DFT results

CuMgP (Pnma), +4.5% shear strain between [100] and [001]
functional: r2SCAN
mean NN distance: 2.455 angstrom
distance from phosphorus to the closest atom in its first coordination shell: 2.368 angstrom
maximum first-shell P–neighbour separation r_max: 2.782 angstrom